Simulation summary

r2SCAN gives CaRe2O8 (P-3m1, trigonal) (spin-paired calculation) an enthalpy of formation of -2.2 eV/atom. HSE06 gives Y2WSiO8 (I-4, tetragonal) an enthalpy of formation of -3.1 eV/atom.